First-principles data

intermediate of the gas-phase ligand exchange Co(Me-amd)2 + SiH2Cl2 → Co(Me-amd)Cl + SiH2ClN(C(CH3)(NCH3))(CH3), quartet, with both the old and the new bonds; Me-amd: N,N'-dimethylacetamidinate | r2SCAN-D4//ωB97X-D3(BJ) (remark: not checked against measurements) | enthalpy relative to the separated reactants at 298 K: -58.3 kJ/mol
the product complex of the gas-phase ligand exchange MoH(O)2Br + AlH3 → MoH2(O)2 + AlH2Br, singlet | r2SCAN-D4//ωB97X-D3(BJ) (remark: not checked against measurements) | enthalpy relative to the separated reactants at 298 K: -173.8 kJ/mol
product complex for the gas-phase silylation reaction Co(CH<sub>2</sub>CHCH<sub>2</sub>)(CO)<sub>3</sub> + SiHCl<sub>3</sub> → Co(SiCl<sub>3</sub>)(CO)<sub>3</sub> + CH<sub>3</sub>CHCH<sub>2</sub>, calculated as a singlet | PW6B95-D3(BJ)//ωB97X-D3(BJ) (remark: not checked against measurements) | enthalpy relative to the separated reactants at 298 K: -80.3 kJ/mol
the product complex of the gas-phase ligand exchange GaF3 + SiH(CH3)3 → GaHF2 + SiF(CH3)3, singlet | PW6B95-D3(BJ)//ωB97X-D3(BJ) (remark: not checked against measurements) | enthalpy relative to the separated reactants at 298 K: -168.7 kJ/mol
pre-reaction complex of the gas-phase silylation RuF5 + SiH2Cl2 → Ru(SiHCl2)F4 + HF, quartet | PW6B95-D3(BJ)//ωB97X-D3(BJ) (remark: not checked against measurements) | enthalpy relative to the separated reactants at 298 K: -83.8 kJ/mol
post-reaction complex for the gas-phase ligand metathesis GeCl<sub>4</sub> + In(CH<sub>3</sub>)<sub>3</sub> → GeCl<sub>3</sub>CH<sub>3</sub> + In(CH<sub>3</sub>)<sub>2</sub>Cl, calculated as a singlet | ωB97M-V//ωB97X-D3(BJ) (remark: not checked against measurements) | enthalpy relative to the separated reactants at 298 K: -148.6 kJ/mol
the reactant complex of the gas-phase protolysis SnCl2 + CH3CH2OH → Sn(CH3CH2O)Cl + HCl, singlet | PBE0-D3(BJ)//ωB97X-D3(BJ) (remark: not checked against measurements) | enthalpy relative to the separated reactants at 298 K: -74.9 kJ/mol
reactant complex (RC) for the ligand-exchange reaction ReF<sub>6</sub> + AlI<sub>3</sub> → ReF<sub>5</sub>I + AlFI<sub>2</sub> in the gas phase, spin doublet | PBE0-D3(BJ)//ωB97X-D3(BJ) (remark: not checked against measurements; strong spin-orbit coupling is left out) | enthalpy relative to the separated reactants at 298 K: -37.9 kJ/mol
an intermediate of the gas-phase ligand exchange Rh(EtCp)(CO)2 + AlCl3 → RhCl(CO)2 + Al(EtCp)Cl2, singlet, with both the old and the new bonds | r2SCAN-D4//ωB97X-D3(BJ) (remark: not checked against measurements) | enthalpy relative to the separated reactants at 298 K: -28.1 kJ/mol
intermediate of the gas-phase protolysis TaI5 + (CH3)2NNH2 → Ta(CH3N(CH3)NH)I4 + HI, singlet electronic state, H still bonded to N and Ta newly bonded to N, no other reacting bonds present | PW6B95-D3(BJ)//ωB97X-D3(BJ) (remark: not checked against measurements) | enthalpy relative to the separated reactants at 298 K: -35.8 kJ/mol
reactant complex (RC) for the ligand-exchange reaction PtF<sub>6</sub> + BCl<sub>3</sub> → PtClF<sub>5</sub> + BCl<sub>2</sub>F in the gas phase, multiplicity = 3 | ωB97M-V//ωB97X-D3(BJ) (remark: not checked against measurements; strong spin-orbit coupling is left out) | enthalpy relative to the separated reactants at 298 K: -124.3 kJ/mol
reactant complex of the gas-phase abstraction Rh(acac)(cod) + CH3 → Rh(CH3C(O)CHC(CH2)O)(cod) + CH4, doublet; acac: acetylacetonate, cod: 1,5-cyclooctadiene | PBE0-D3(BJ)//ωB97X-D3(BJ) (remark: not checked against measurements) | enthalpy relative to the separated reactants at 298 K: -51.5 kJ/mol
intermediate formed when MoO<sub>2</sub>Br<sub>2</sub> undergoes gas-phase ligand exchange with TiCl<sub>4</sub> to yield MoO<sub>2</sub>BrCl and TiBrCl<sub>3</sub>, in the singlet state, with the new bonds and those yet to be cleaved | PBE0-D3(BJ)//ωB97X-D3(BJ) (remark: not checked against measurements) | enthalpy relative to the separated reactants at 298 K: 24.7 kJ/mol
Ga(C<sub>2</sub>H<sub>5</sub>)<sub>3</sub>···F pre-reaction complex for gas-phase abstraction leading to Ga(CH<sub>3</sub>CH)(C<sub>2</sub>H<sub>5</sub>)<sub>2</sub> + HF, spin doublet | PBE0-D3(BJ)//ωB97X-D3(BJ) (remark: not checked against measurements) | enthalpy relative to the separated reactants at 298 K: -306.9 kJ/mol
post-reaction complex for the gas-phase ligand metathesis Al(C<sub>2</sub>H<sub>5</sub>)<sub>2</sub>(CH<sub>3</sub>) + Zn(C<sub>2</sub>H<sub>5</sub>)<sub>2</sub> → Al(C<sub>2</sub>H<sub>5</sub>)<sub>3</sub> + Zn(C<sub>2</sub>H<sub>5</sub>)(CH<sub>3</sub>), calculated as a singlet | r2SCAN-D4//ωB97X-D3(BJ) (remark: not checked against measurements) | enthalpy relative to the separated reactants at 298 K: -57.7 kJ/mol
reactant complex (RC) for the ligand-exchange reaction In(CH<sub>3</sub>)<sub>3</sub> + SiCl(CH<sub>3</sub>)<sub>3</sub> → In(CH<sub>3</sub>)<sub>2</sub>Cl + Si(CH<sub>3</sub>)<sub>4</sub> in the gas phase, calculated as a singlet | r2SCAN-D4//ωB97X-D3(BJ) (remark: not checked against measurements) | enthalpy relative to the separated reactants at 298 K: -28.5 kJ/mol
the reactant complex of the gas-phase ligand exchange GaH2(CH3) + BH3 → GaH3 + BH2CH3, singlet | PBE0-D3(BJ)//ωB97X-D3(BJ) (remark: not checked against measurements) | enthalpy relative to the separated reactants at 298 K: -160.7 kJ/mol
prereaction complex for gas-phase formation of Al(PH<sub>2</sub>)F<sub>2</sub> and HF from AlF<sub>3</sub> and PH<sub>3</sub> by protonolysis, calculated as a singlet | PBE0-D3(BJ)//ωB97X-D3(BJ) (remark: not checked against measurements) | enthalpy relative to the separated reactants at 298 K: -88.8 kJ/mol
intermediate of the gas-phase insertion Ru(CH3)Cp(CO)2 + SiF2 → Ru(SiF2CH3)Cp(CO)2, in the singlet state, with the new bonds and those yet to be cleaved | ωB97M-V//ωB97X-D3(BJ) (ωB97X-V for some structures) (remark: not checked against measurements) | enthalpy relative to the separated reactants at 298 K: 46.6 kJ/mol
intermediate of the gas-phase reaction Si(OCH3)3(CH2CH2CH3) + cyclo[NHSiH2NHSiH2] → Si(OCH3)2(CH2CH2CH3)(NHSiH2NHSiH2OCH3), singlet, with both the old and the new bonds; second reactant: a molecular model of a silazane ring of two Si; surface modeled: silicon nitride | PW6B95-D3(BJ)//ωB97X-D3(BJ) (remark: not checked against measurements; a structure keeps a stray imaginary mode) | enthalpy relative to the separated reactants at 298 K: 5.0 kJ/mol
pre-reaction complex of the gas-phase oxidative addition Rh(Me-amd)(CO) + SiH<sub>2</sub>Cl<sub>2</sub> → RhH(Me-amd)(SiHCl<sub>2</sub>)(CO), singlet; Me-amd: N,N'-dimethylacetamidinate | ωB97M-V//ωB97X-D3(BJ) (remark: not checked against measurements) | enthalpy relative to the separated reactants at 298 K: -87.9 kJ/mol
reactant-side complex (gas-phase oxidative addition, MoBr<sub>4</sub> + CH<sub>3</sub>OH → MoH(CH<sub>3</sub>O)Br<sub>4</sub>), multiplicity = 3 | PW6B95-D3(BJ)//ωB97X-D3(BJ) (remark: not checked against measurements) | enthalpy relative to the separated reactants at 298 K: -64.3 kJ/mol
product complex of the gas-phase ligand exchange Pt(acac)2 + Al(CH3)2Cl → Pt(acac)Cl + Al(acac)(CH3)2, singlet; acac: acetylacetonate | r2SCAN-D4//ωB97X-D3(BJ) (remark: not checked against measurements) | enthalpy relative to the separated reactants at 298 K: -137.1 kJ/mol
reactant complex of the gas-phase abstraction Hf(N(CH3)2)3Cp + H → Hf(CH3NCH2)(N(CH3)2)2Cp + H2, spin doublet | PW6B95-D3(BJ)//ωB97X-D3(BJ) (remark: not checked against measurements) | enthalpy relative to the separated reactants at 298 K: -42.6 kJ/mol